{"compound": "BiRuLa2O6", "space_group": "R3", "method": "HSE03", "largest spin moment on one atom [μB]": 0.832}
{"compound": "Janus SnSSe", "method": "PBE+D3(BJ)", "volume [Å³ per atom]": 24.0}
{"compound": "Ga6P5As", "space_group": "Cm", "method": "GFN1-xTB (tight binding)", "shear modulus (Hill average) [GPa]": 31.60, "Young's modulus (Hill average) [GPa]": 80.10}
{"compound": "AgCuNiSn", "space_group": "F-43m", "method": "PET-OMat-S (machine-learned potential)", "elastic constant C11 [GPa]": 93.48, "elastic constant C12 [GPa]": 119.2, "elastic constant C44 [GPa]": 34.07}
{"compound": "PdTe2", "space_group": "Pa-3", "system": "at 2 GPa", "method": "PBEsol", "remark": "without LO-TO splitting", "top optical phonon [cm⁻¹]": 180}
{"compound": "α-Ga4GeO8", "space_group": "C2/m", "system": "at 12 GPa", "method": "HSE06@PBE", "computed band gap [eV]": 4.45}
{"compound": "Sr2HfMnO6", "space_group": "P4/mmm", "system": "-2.4% biaxial strain in the (001) plane", "method": "RPBE", "remark": "not the ground state", "largest spin moment on one atom [μB]": 2.683}
{"compound": "BaPbZr2O6", "space_group": "Amm2", "method": "PBE", "mean electron mass [electron masses]": 0.66}
{"compound": "Chevrel-phase Mo6InSe8", "space_group": "R-3", "system": "-1% biaxial strain in the (0001) plane", "method": "PBEsol", "volume [Å³ per atom]": 20.1}
{"compound": "PbSi2C3", "space_group": "Imm2", "system": "+1.6% [010] uniaxial strain", "method": "mBJ", "mean electron mass [electron masses]": 0.33}
{"compound": "GaAlNSb", "space_group": "Pmm2", "method": "PBE", "density of states within about 0.2 eV of the Fermi level [states/eV per atom]": 0.312, "mean Fermi velocity [10⁵ m/s]": 7.165, "shear modulus (Hill average) [GPa]": 26.42, "Young's modulus (Hill average) [GPa]": 70.73}
{"compound": "MnCoPt3Ni3", "space_group": "P-4m2", "system": "ε_biax = -1.5% in the (001) plane", "method": "LDA", "lattice constant a [Å]": 3.566, "lattice constant c [Å]": 7.487, "density [g/cm³]": 15.26, "mean distance to the nearest neighbour [Å]": 2.522, "shortest distance from Co to its first shell of neighbours [Å]": 2.522, "longest distance from Co to its first shell of neighbours [Å]": 2.643}